DFT results

Ti4Co7Ge3Si3 in R3m, -1% biaxial strain in the (0001) plane by r²SCAN → (0001) out-of-plane strain 0.582 %
tetradymite-type Sb2SeTe2 in R-3m, +2.25% biaxial strain in the (0001) plane by PBE+D3(BJ) → (0001) out-of-plane strain -2.475 %